Simulation summary

According to optB86b-vdW, BeCuTe₂ (space group I4̄2d) has a net moment of 0.00 μB per atom.
At the r2SCAN level, a (011̄)-oriented Al₃LiNa₆Ge₂O₁₂ surface (space group P1) shows a surface energy of 1.06 J/m².
According to r²SCAN+U, Mo₅HfY₁₈O₃₆ (space group P3̄) has a shear modulus of 60 GPa and a Young's modulus of 160 GPa.
At the r2SCAN level, Hf₃Si₂N₆ (space group R3̄m) shows a shear modulus of 160 GPa and a Young's modulus of 401 GPa.
At the HSE06 level, TiCu₂O₃ (space group Cm) shows a calculated band gap of 2.34 eV.
According to HSE06, Na₄CaScP₃O₁₂ (space group R3c) has a calculated least direct gap of 6.34 eV.
According to r2SCAN, KNa3B3C21 (space group Cm) has a volume of 11.2 Å³ per atom.
According to PBEsol, IrRu₆WTi₄Sc₄ (space group Fm3̄m) has a bulk modulus of 190 GPa.
According to r2SCAN, Ti₂NiS₄ (space group C2/m) has a density of 4.12 g/cm³, an energy above competing phases of 8 meV/atom, a cohesive energy of 5.03 eV/atom and a states at Fermi level of 0.32 per eV per atom.
According to r2SCAN, a (112̄1)-oriented V₃SnPb₃NaO₁₂ surface (space group P3̄) has a surface energy of 0.39 J/m².
According to r2SCAN, a (021)-oriented Ga₃Pt surface (space group Cmcm) has a work function of 4.22 eV.
According to r²SCAN+rVV10, Bi₄Pb₆Ca₅Te₁₈ (space group C2/m) has a net moment of 0.00 μB per atom.
At the r2SCAN level, a (201)-oriented Mo₇Hf surface (space group C2/m) shows a surface energy of 2.82 J/m².
At the r2SCAN level, RuCa₂Cl₆ (space group C2/m) shows a calculated band gap of 2.05 eV.
According to r2SCAN, AlPt₂Y (space group P6₃/mmc) has a net moment of 0.00 μB per atom.
According to r2SCAN, a (011̄2)-oriented GaCr₃W₂ surface (space group P3̄m1) has a surface energy of 2.74 J/m².
According to r²SCAN+D4, GeSi₄H₂ (space group P3m1) has a density of 2.46 g/cm³ and an energy above competing phases of 42 meV/atom.
According to r2SCAN, Ta₂Ti₄Sr₄NaKN₁₂ (space group P4/nmm) has a flatness of the equilibrium shape of 5.51, a mean surface energy of the equilibrium shape of 0.49 J/m², a formation energy of a 5 nm particle of -1.314 eV per atom and a sphericity of the equilibrium shape of 0.58.
According to r2SCAN, perovskite CrCaO₃ has a calculated least direct gap of 0.43 eV.
At the r²SCAN+rVV10 level, Bi₂Na₃SbSe₆ (space group C2/m) shows a density of 5.76 g/cm³, an energy above competing phases of 9 meV/atom and a cohesive energy of 3.10 eV/atom.
According to r²SCAN+U, beta-CrHgO₄ has a shear modulus of 7 GPa and a Young's modulus of 21 GPa.
According to r²SCAN+rVV10, CoSb2-type IrN₂ has a density of 13.39 g/cm³, an energy above competing phases of 256 meV/atom and a cohesive energy of 5.47 eV/atom.
According to r2SCAN, Rh₂Ni₄FeMn (space group P4mm) has a calculated band gap of 0.00 eV.
At the r²SCAN+rVV10 level, Cs3K(TeO3)2 (space group P-3m1) shows a density of 4.54 g/cm³, an energy above competing phases of -3 meV/atom and a cohesive energy of 3.78 eV/atom.
According to r2SCAN, Hᵢ in Sn₃Ag₅Sr₂ (space group Ibam) has a binding energy of one added H atom of -0.19 eV, a volume that one added H atom takes up of 4.0 Å³ and a change of the cell's net moment with one H atom added of 0.00 μB.
According to r2SCAN, TbRu2Si2 (space group I4/mmm) has a shear modulus of 88 GPa and a Young's modulus of 223 GPa.
At the r2SCAN level, the (100) surface of Fe3Zn2B (space group P4132) shows a surface energy of 2.22 J/m².
At the r2SCAN level, a (111)-oriented Ta₁₁Ni₅O₃₂ surface (space group Cmmm) shows a surface energy of 1.48 J/m².
According to band alignment in G0W0 (on r²SCAN's bands), the (001) surface of SnSiS3 (space group P1) has an ionisation energy by G0W0 at the most stable face of 6.16 eV and an electron affinity by G0W0 of 3.17 eV.
According to r2SCAN, Ti4Au4C3 (space group P-6m2) has a net moment of 0.00 μB per atom.
According to r2SCAN, neutral Va_O in NbKTeO₆ (space group Ima2) has a change of the net moment by a vacancy of 0.00 μB.
At the G0W0@r²SCAN level, Ga₂MgTe₄ (space group I4̄) (start: r²SCAN) shows a least direct gap by G0W0 from r2SCAN of 2.71 eV and an excess of the least direct gap over the band gap by G0W0 from r2SCAN of 0.09 eV.